DFT results

HSE06 gives Al on the Si site complexed with Zr on the Si site in alpha-quartz silica (space group P3_221, trigonal) (overall spin moment 2 μB when the defect charge is +1, 1 μB when it is 0, metastable arrangement when it is +1) (remark: the same atoms are lower as another defect; from an extrapolated curve; such values missed their lab check) a Franck–Condon shift d_FC in charge state +1, from the geometry of charge state 0 of 1.01 eV and a S_HR in charge state +1, from the geometry of charge state 0 of 30.
DD-r²SCAN gives Sn on the Hf site complexed with interstitial H in monoclinic hafnium oxide (space group P2_1/c, monoclinic) (overall spin moment 1 μB when the defect charge is 0, 0 μB when it is -1, metastable arrangement when it is -1) (remark: one charge is never the lowest (negative U); such values missed their lab check) a Franck–Condon shift d_FC in charge state 0, from the geometry of charge state -1 of 1.26 eV, a S_HR in charge state 0, from the geometry of charge state -1 of 24, an effective vibrational quantum ħΩ at charge 0 along the generalized coordinate Q between charge states 0 and -1 of 47 meV, a Franck–Condon shift d_FC in charge state -1, from the geometry of charge state 0 of 1.20 eV, a S_HR in charge state -1, from the geometry of charge state 0 of 25 and an effective vibrational quantum ħΩ at charge -1 along the generalized coordinate Q between charge states 0 and -1 of 43 meV.
DD-r²SCAN gives Bi at a substitutional site complexed with interstitial Cl in Si (silicon) (net spin moment: 1 μB for charge +1, 0 μB for charge 0) (remark: it has rearranged away from the named sites; one charge is never the lowest (negative U); the pair isn't bound at some charges; such values missed their lab check) a Franck–Condon shift d_FC in charge state +1, from the geometry of charge state 0 of 0.13 eV, a S_HR in charge state +1, from the geometry of charge state 0 of 14, an effective vibrational quantum ħΩ at charge +1 along the generalized coordinate Q between charge states +1 and 0 of 9 meV, a Franck–Condon shift d_FC in charge state 0, from the geometry of charge state +1 of 0.13 eV, a S_HR in charge state 0, from the geometry of charge state +1 of 13 and an effective vibrational quantum ħΩ at charge 0 along the generalized coordinate Q between charge states +1 and 0 of 10 meV.
DD-r²SCAN gives a C-on-Si antisite defect complexed with interstitial F in 4H-silicon carbide (space group P6_3mc, hexagonal) (Si_h site, net magnetic moment 0 μB when the charge is +1 and 1 μB when it is 0) (remark: one charge is never the lowest (negative U); such values missed their lab check) a Franck–Condon shift d_FC in charge state +1, from the geometry of charge state 0 of 0.60 eV, a S_HR in charge state +1, from the geometry of charge state 0 of 11, an effective vibrational quantum ħΩ at charge +1 along the generalized coordinate Q between charge states +1 and 0 of 51 meV, a Franck–Condon shift d_FC in charge state 0, from the geometry of charge state +1 of 0.68 eV, a S_HR in charge state 0, from the geometry of charge state +1 of 9.9 and an effective vibrational quantum ħΩ at charge 0 along the generalized coordinate Q between charge states +1 and 0 of 64 meV.
DD-r²SCAN gives Al on the Zr site complexed with interstitial H in HfZrO4 (HZO) (space group Pc, monoclinic) (net spin moment: 1 μB for charge +1, 0 μB for charge 0) (remark: the same atoms are lower as another defect; from an extrapolated curve; such values missed their lab check) a Franck–Condon shift d_FC in charge state +1, from the geometry of charge state 0 of 1.29 eV and a S_HR in charge state +1, from the geometry of charge state 0 of 36.
DD-r²SCAN gives an oxygen divacancy in corundum (alumina) (net spin moment: 1 μB for charge +1, 0 μB for charge 0) (remark: such values missed their lab check) a Franck–Condon shift d_FC in charge state +1, from the geometry of charge state 0 of 1.24 eV, a S_HR in charge state +1, from the geometry of charge state 0 of 19, an effective vibrational quantum ħΩ at charge +1 along the generalized coordinate Q between charge states +1 and 0 of 54 meV, a Franck–Condon shift d_FC in charge state 0, from the geometry of charge state +1 of 1.19 eV, a S_HR in charge state 0, from the geometry of charge state +1 of 19 and an effective vibrational quantum ħΩ at charge 0 along the generalized coordinate Q between charge states +1 and 0 of 53 meV.
HSE06 gives B on the Ga site complexed with Li on the Ga site in GaN (gallium nitride) (net spin moment: 1 μB for charge -1, 0 μB for charge -2) (remark: such values missed their lab check) a Franck–Condon shift d_FC in charge state -1, from the geometry of charge state -2 of 0.71 eV, a S_HR in charge state -1, from the geometry of charge state -2 of 15, an effective vibrational quantum ħΩ at charge -1 along the generalized coordinate Q between charge states -1 and -2 of 42 meV, a Franck–Condon shift d_FC in charge state -2, from the geometry of charge state -1 of 0.86 eV, a S_HR in charge state -2, from the geometry of charge state -1 of 16 and an effective vibrational quantum ħΩ at charge -2 along the generalized coordinate Q between charge states -1 and -2 of 48 meV.